DFT results

underdense amorphous InGaZnO4 of density 4.75 g/cm³, In atom (with a share of the trapped electrons; neighbours O at 2.12, 2.15, 2.18 and 2.32 Å; nearest metal Ga at 2.81 Å; 1.89 Å from the defect) at an O vacancy (charge 0; the missing O was bonded to 1 In and 2 Ga; nearest metals Ga at 1.5 Å, In at 1.9 Å, Ga at 2.7 Å, Zn at 3.2 Å and Zn at 3.3 Å) by LAK on r²SCAN geometries (remark: such values missed their lab check, which had only other elements; a learned potential made the glass) -> C_Q (e²qQ/h) of ¹¹⁵In 153 MHz, electric field gradient asymmetry parameter 0.04